DFT results

## surface reaction RhCl(CO)2* + Al* ⟶ Rh(CO)2* + AlCl* on the Rh(111) slab
rev-vdW-DF2 results
remark: this method puts whole depositions too far uphill
reaction energy with each species adsorbed separately: -0.75 eV

## Mo(PF3)6* → Mo(PF3)5* + PF3* on hex. MoSi2(10-11) (Si-term.)
RPBE//rev-vdW-DF2 results
remark: this method puts whole depositions too far uphill
reaction energy with each species adsorbed separately: 0.53 eV

## reaction Ta(NH3)Cp(CO)* → TaCp(CO)* + NH3* on N-terminated ε-TaN(10-11)
rev-vdW-DF2 results
remark: this method puts whole depositions too far uphill
reaction energy with each species adsorbed separately: -0.93 eV

## decomposition of adsorbed Al(CH3)Cl to adsorbed AlCl and adsorbed CH3 on Al/Ir-terminated IrAl(110)
optB88-vdW//rev-vdW-DF2 results
remark: this method puts whole depositions too far uphill
reaction energy with each species adsorbed separately: -0.04 eV

## AlN(0001) fully covered by NH2 and NH3 in a 3:1 ratio, one per top Al site, reaction Mo(C6H6)2 → Mo(C6H6)* + C6H6, 1.00 nm² cell
HSE06-D3(BJ)//r²SCAN+rVV10 results
remark: not checked against measurements; a structure isn't fully relaxed; its electronic state is in doubt; the polar slab has an unscreened field
reaction energy from the separated reactants to the separated products: 0.94 eV

## Cu2O(100) with 5.6 bridging OH per nm² (a model of copper's native oxide), reaction O-H* + Mo(MeCp)(CO)2(NO) → O-Mo(CO)2(NO)* + MeCpH (Mo(MeCp)(CO)2(NO) = dicarbonyl(methylcyclopentadienyl)(nitrosyl)molybdenum), 1.43 nm² cell
rev-vdW-DF2//r²SCAN+rVV10 results
remark: not checked against measurements
reaction energy from the separated reactants to the adsorbed products: 0.21 eV
reaction energy from the separated reactants to the separated products: 0.68 eV
energy required to desorb the gaseous product: 0.47 eV

## dissociation of adsorbed Al(CH3)F into adsorbed Al(CH3) and F on the Al/Rh-terminated RhAl(110) surface
optB88-vdW//rev-vdW-DF2 results
remark: this method puts whole depositions too far uphill
reaction energy with each species adsorbed separately: 0.69 eV

## reaction NbCp(CO)4* → NbCp(CO)3* + CO* on Si-terminated NbSi2(10-12)
RPBE//rev-vdW-DF2 results
remark: this method puts whole depositions too far uphill; the surface itself rearranges
reaction energy with each species adsorbed separately: -1.50 eV

## dissociation of SiIOC(CH3)(CHC(CH3)(O))* into acac* and SiI* on Si-terminated NiSi2(111), acac: acetylacetonate
r²SCAN+rVV10//rev-vdW-DF2 results
remark: not checked against measurements
reaction energy with each species adsorbed separately: 0.74 eV

## decomposition step of surface-bound cyclic CCHCHCHCH to cyclic CCCHCHCH plus adsorbed H on Co/Si-terminated CoSi(100)
optB88-vdW//rev-vdW-DF2 results
remark: not checked against measurements
reaction energy with each species adsorbed separately: 0.70 eV

## bare Ru(0001), reaction Ru(tmm)(CO)3 → Ru(tmm)(CO)2* + CO* (Ru(tmm)(CO)3 = tricarbonyl(trimethylenemethane)ruthenium) at a full inhibitor layer of N,N-dimethylaniline (bound by PhNMe2 → C8H10N* + ½ H2; 1.9 per nm²), 1.57 nm² cell
r²SCAN+rVV10 results
remark: not checked against measurements; the inhibitors move aside, over an unknown barrier
reaction energy from the separated reactants to the adsorbed products: -1.16 eV

## surface reaction CH3CCH3* + O* ⟶ CH3CCH2* + OH* on the W(110) slab
optB88-vdW//rev-vdW-DF2 results
remark: not checked against measurements
reaction energy with each species adsorbed separately: 0.12 eV

## (2×1)-reconstructed Si(100) carrying one Cl on every dimer atom, etch step (*Si)2SiCl2 → the surface without it + SiCl2(g) (SiCl2 leaving; once the site has reacted with 1 HCl), 1.18 nm² cell
r²SCAN+rVV10 results
remark: not checked against measurements; includes the strain of a crowded layer
ΔEr for forming the adsorbed products, before they desorb: 2.28 eV

## surface reaction BF_ads + H_ads → HF_ads + B_ads on Mo(110)
rev-vdW-DF2 results
remark: not checked against measurements
reaction energy with each species adsorbed separately: 2.05 eV

## reaction Ti(N(CH3)2)2(NH)Cl* → Ti(N(CH3)2)2Cl* + NH* on N/Ti-terminated TiN(100)
rev-vdW-DF2 results
remark: this method puts whole depositions too far uphill
reaction energy with each species adsorbed separately: 2.15 eV

## decomposition of adsorbed Co(CO)2(NO) to adsorbed Co(CO)(NO) and adsorbed CO on Al/Co-terminated CoAl(110)
RPBE//rev-vdW-DF2 results
remark: this method puts whole depositions too far uphill
reaction energy with each species adsorbed separately: -0.26 eV

## H-terminated 4H-SiC(000-1) with bilayer steps, reaction H* + H* → H2(g) (recombinative desorption) at two neighbouring atoms of a step's edge (Si-H and Si-H), 2.62 nm² cell
HSE06-D3(BJ)//r²SCAN+rVV10 results
remark: not checked against measurements; a structure isn't fully relaxed; its electronic state is in doubt
reaction energy to the separated products: 3.32 eV
energy of desorption of the gaseous product: 0.07 eV

## amorphous HfO2 with 6.7 OH per nm², reaction O-H* + Hf(MeCp)2Me2 → O-Hf(MeCp)Me2* + MeCpH (Hf(MeCp)2Me2 = dimethylbis(methylcyclopentadienyl)hafnium) at a full inhibitor layer of bis(dimethylamino)dimethylsilane (bound by SiMe2(NMe2)2 + H* → SiC4H12N* + C2H7N; 1.7 per nm²), 1.19 nm² cell
HSE06-D3(BJ)//r²SCAN+rVV10 results
remark: not checked against measurements; a surface atom is drawn up, over an unknown barrier; one patch of a glass that a learned potential made
reaction energy from the separated reactants to the adsorbed products: 1.93 eV
reaction energy from the separated reactants to the separated products: 1.25 eV

## amorphous-like RuO2 layer on Ru(0001) with 3.8 surface OH per nm² (modelling Ru's native oxide), reaction SiMe2(NMe2)2 → SiMe2(NMe2)* + NMe2* (SiMe2(NMe2)2 = bis(dimethylamino)dimethylsilane), 1.57 nm² cell
rev-vdW-DF2//r²SCAN+rVV10 results
remark: not checked against measurements; its electronic state is in doubt; one patch of a glass that a learned potential made
reaction energy from the separated reactants to the adsorbed products, with the surface annealed: -1.94 eV

## surface reaction CH3C(CH)NC(CH3)NC(CH2)CH2* + O* ⟶ CH3C(C)NC(CH3)NC(CH2)CH2* + OH* on the Cu(111) slab
RPBE//rev-vdW-DF2 results
remark: not checked against measurements
reaction energy with each species adsorbed separately: 0.64 eV

## CH3C* → CH3* + C* on Al-terminated RuAl(100)
rev-vdW-DF2 results
remark: not checked against measurements
reaction energy with each species adsorbed separately: -0.09 eV

## SiH2Cl* ⟶ SiHCl* + H* dissociation on the mixed Ru/Si-terminated (110) facet of RuSi (CsCl type)
RPBE//rev-vdW-DF2 results
remark: not checked against measurements
reaction energy with each species adsorbed separately: 0.25 eV

## dissociation of adsorbed SiClI into adsorbed SiCl and an adsorbed I atom on Si-terminated PtSi(011) (axes b < a < c)
r²SCAN+rVV10//rev-vdW-DF2 results
remark: not checked against measurements
reaction energy with each species adsorbed separately: -0.63 eV

## reaction (MeCp)* + O* → cyclo[C(CH2)CHCHCHCH]* + OH* on Ir(111)
RPBE//rev-vdW-DF2 results
remark: not checked against measurements
reaction energy with each species adsorbed separately: -0.12 eV